First-principles data

La₂HgS₄ (lanthanum mercury sulfide) [I4̄2d, no. 122] | HSE06 | calculated least direct gap: 2.14 eV
AuGaSe₂ (gold gallium selenide) [I4̄2d, no. 122] | rev-vdW-DF2 | volume: 25.1 Å³ per atom
La₂W₃O₁₂ (lanthanum tungsten oxide) [C2/c, no. 15] | r2SCAN | free path beyond which half of the heat is carried at 300 K by the Boltzmann equation in r2SCAN: 18.9 nm | share of the heat-carrying phonons' scattering that is by four-phonon collisions at 300 K by the Boltzmann equation in r2SCAN: 10.2 %
ZrSnSe₄ (zirconium tin selenide) [Imm2, no. 44] | optB86b-vdW | calculated band gap: 0.00 eV
La4O4Se3 [Amm2] | at 0 K, r2SCAN+rVV10 | largest clamped Pockels coefficient r: 10.77 pm/V | largest clamped n³r: 324.1 pm/V | clamped n³r over the permittivity along the field in the best direction: 25.35 pm/V
BaHo2NiO5 [Immm], temperature: 300 | r2SCAN+U (remark: without scattering by spins) | lattice thermal conductivity in its best direction at 300 K by the Boltzmann equation in r2SCAN+U: 4.05 W/(m K) | mean lattice thermal conductivity with one isotope of each element at 300 K by the Boltzmann equation in r2SCAN+U: 3.48 W/(m K) | lattice thermal conductivity along a at 300 K by the Boltzmann equation in r2SCAN+U: 4.05 W/(m K) | lattice thermal conductivity along b at 300 K by the Boltzmann equation in r2SCAN+U: 3.58 W/(m K) | lattice thermal conductivity along c at 300 K by the Boltzmann equation in r2SCAN+U: 2.78 W/(m K)
SnSe₂ (tin selenide) [Pa3̄, no. 205] | HSE06 | calculated band gap: 0.00 eV [experiment: SnSe2 (phase not stated): band gap = 1.0 eV (single crystal, indirect, forbidden transitions, optical absorption)]
imiterite (HgAg₂S₂) [P2₁/c, no. 14] | perturbation theory (r2SCAN) | electronic permittivity, as AMSET was given it: 9.3
CsNiCrF₆ (cesium nickel chromium fluoride) [Imma, no. 74] | Boltzmann equation in the hybrid HSE06 (remark: without scattering by spins) | ratio of the best direction's lattice thermal conductivity to the worst's at 300 K by the Boltzmann equation in HSE06: 1.28 | lattice thermal conductivity in its worst direction at 300 K by the Boltzmann equation in HSE06: 1.29 W/(m K) | mean lattice thermal conductivity at 300 K by the Boltzmann equation in HSE06: 1.50 W/(m K)
W₂Fe₃P (tungsten iron phosphide) [P6₃/mmc, no. 194] | r2SCAN | volume: 12.4 Å³ per atom
1T-PtS₂ | r2SCAN+D4 | shear modulus: 33 GPa | Young's modulus: 80 GPa
La₂PSe [R3̄m, no. 166] | r2SCAN | width of the clear window above the lowest plasmon: 0.58 eV | width of the hyperbolic range of photon energy: 0.00 eV | chroma C*: 14 | lightness L*: 53 | redness a*: -9 | yellowness b*: -11